DFT results

second transition state of Cd-Te bond breaking during aqueous etching of CdTe with HCl (modeled by the Cd(OH)(H2O)2-TeH cluster), 3 further explicit waters, etchant at 1 mol/L, its parts already together, a path on which the metal first binds the new group; at this point: Cd-Te breaks by ωB97M-V/SMD//B3LYP-D4 → Cd-Te Wiberg bond order (bond to the leaving group) 0.05, intrinsic atomic orbital charge on the central Cd 1.52 e, intrinsic atomic orbital charge on the leaving Te -0.73 e